{"formula": "Lu3TlC", "sg": "Pm-3m, No. 221", "case": "at the r2SCAN equilibrium geometry", "xc": "r²SCAN with spin–orbit coupling", "remark": "its Fermi surface is small, so slight doping could change this greatly", "Fermi velocity averaged over the Fermi surface [×10⁵ m/s]": 3.20}